NiPtFe6 (space group P4/mmm)
functional: LDA
density of states within about 0.2 eV of the Fermi level: 1.250 states/eV per atom
spin polarisation near the Fermi level: -38.41 %
largest spin moment on one atom: 2.586 μB

GaIn2N3 (space group Pm), uniaxially strained by -2.4% along [010]
functional: PET-OMat-S (machine-learned potential)
energy relative to the unstrained cell: 4.845 meV/atom
uniaxial stress, positive in tension: -4.498 GPa

MnTiBa2O6 (space group P4/mmm), at the lattice parameters of Ba2ZrMnO6
functional: PBE
mean distance to the nearest neighbour: 2.190 Å
mean distance from the Ti site to its 6 nearest neighbours: 2.054 Å

ZrPtS2Se2, sheet, +1.5% biaxial strain in its plane
functional: r2SCAN
mean distance to the nearest neighbour: 2.476 Å
height between the outermost atoms: 3.118 Å
shortest distance from Zr to its first shell of neighbours: 2.469 Å
longest distance from Zr to its first shell of neighbours: 2.851 Å